Formula & Symmetry & Case & Method & Remark & Result \\
\hline
YHBrI & - & neutral vacancy on the Y sublattice in a sheet, simulation box of 36 atoms & HISS & doubtful & EA 4.95 eV \\
Ir2Co & I4/mmm & (110) surface, 9.4 Å film & HSE06 & - & calculated band-gap energy 0.00 eV \\
Si5C & Cmc21 & neutral interstitial F atom, simulation box of 60 atoms & GFN1-xTB (tight binding) & - & DOS near E_F (about ±0.4 eV) 0.152 states/eV per atom \\
Ge4STe3 & Cm & I-for-Te substitution (site 1 of 4), substitution level 1/12 & MACE-MPA-0 (machine-learned potential) & - & ΔE_sub 0.08 eV \\
Au3In5Sn & Imm2 & - & MACE-MPA-0 (machine-learned potential) & - & modulus of rigidity (Hill average) 16.86 GPa; VRH-averaged elastic modulus E 45.90 GPa; polycrystalline Poisson's ratio ν (Hill average) 0.361; polycrystalline P-wave velocity 2.870 km s⁻¹; transverse elastic wave velocity in the polycrystal 1.338 km s⁻¹; Θ_D (elastic) 153.1 K \\
Ca2YZn3 & P4/mmm & - & PET-OMAD-S (machine-learned potential) & - & bulk modulus B 44 GPa \\
PbSe3 & Pnma & neutral vacancy on the Pb sublattice, simulation box of 32 atoms & HSE06 & - & calculated largest energy gap near the Fermi level 0.454 eV; calculated HOMO-LUMO gap 0.000 eV \\
Zn2SiGeP4 & I-4 & neutral P-on-Zn antisite (site 1 of 2), 40-atom cell, from the pure elements & LDA & doubtful: it includes the strain energy of another functional's geometry & E_form 3.15 eV \\